First-principles data

MgZnO2 (space group P4/mmm) by LDA → density 5.469 g/cm³, mean distance to the nearest neighbour 2.095 Å
Ag2TaNbO6 (space group C2) by r2SCAN → density 6.114 g/cm³, mean distance to the nearest neighbour 1.990 Å, lattice constant a 5.424 Å, lattice constant b 9.319 Å, lattice constant c 6.461 Å, β of the conventional cell 103.1 °
A15 Ta3Au, +0.75% (001) biaxial strain by PBEsol → density 17.52 g/cm³, mean distance to the nearest neighbour 2.668 Å, shortest distance from Au to its first shell of neighbours 2.890 Å, longest distance from Au to its first shell of neighbours 2.914 Å, strain normal to the (001) plane -0.400 %
CsKAgSbCl6 (space group P4_2/mmc, tetragonal) by PBEsol → density 3.491 g/cm³, mean distance to the nearest neighbour 2.832 Å, lattice constant a 7.468 Å, lattice constant c 10.48 Å, mean distance from the Sb site to its 6 nearest neighbours 2.609 Å
W3NbGeSi7 (space group I4mm, tetragonal) by PBE → density 8.928 g/cm³, mean distance to the nearest neighbour 2.645 Å, lattice constant a 4.606 Å, lattice constant c 16.02 Å, mean distance from the Nb site to its 10 nearest neighbours 2.661 Å
SnSi2 (space group P-3m1, trigonal) by PBEsol → density 3.947 g/cm³, mean distance to the nearest neighbour 2.449 Å, lattice constant a 4.103 Å, lattice constant c 10.09 Å, mean distance from the Sn site to its 4 nearest neighbours 2.560 Å
Pb2HfTiO6 (space group Fm-3m), -1.2% uniaxial strain along [110] by r2SCAN → density 9.409 g/cm³, mean distance to the nearest neighbour 2.137 Å, shortest distance from Pb to its first shell of neighbours 2.793 Å, longest distance from Pb to its first shell of neighbours 2.900 Å, mean transverse strain 0.410 %
In2PbP2 (space group Cmcm, orthorhombic) by PBEsol → density 6.803 g/cm³, mean distance to the nearest neighbour 2.572 Å, lattice constant a 3.251 Å, lattice constant b 13.38 Å, lattice constant c 11.19 Å, mean distance from the In site to its 2 nearest neighbours 2.744 Å
Ta5AlSiC3 (space group R3m, rhombohedral) by PBEsol → density 12.49 g/cm³, mean distance to the nearest neighbour 2.293 Å, lattice constant a 3.101 Å, lattice constant c 47.67 Å, mean distance from the Ta site to its first shell of neighbours 2.189 Å
cuprous sulfide (space group Cmcm, orthorhombic) by PBE → density 5.214 g/cm³, mean distance to the nearest neighbour 2.224 Å, lattice constant a 3.961 Å, lattice constant b 7.003 Å, lattice constant c 7.309 Å, mean distance from the Cu site to its first shell of neighbours 2.259 Å [experimental value: Cu2S (chalcocite, P21/c): density 5.6 g/cm³ (293 K)]
HfTiN2 (space group P-6m2, hexagonal) by PBEsol → density 9.912 g/cm³, mean distance to the nearest neighbour 2.192 Å, lattice constant a 2.978 Å, lattice constant c 5.548 Å, mean distance from the Ti site to its 6 nearest neighbours 2.175 Å
Zn6SeTe5 (space group P3m1, trigonal) by PBEsol → density 5.713 g/cm³, mean distance to the nearest neighbour 2.575 Å, lattice constant a 4.237 Å, lattice constant c 20.73 Å, mean distance from the Zn site to its 4 nearest neighbours 2.595 Å